{"compound": "C14 HfAl2", "space_group": "P63/mmc", "system": "+1% biaxial strain in the (0001) plane", "method": "PBEsol", "remark": "doubtful: the average over energy may be far from the value at the Fermi level itself, and can even change the other way", "DOS within ~0.4 eV of EF [states/eV per atom]": 0.375}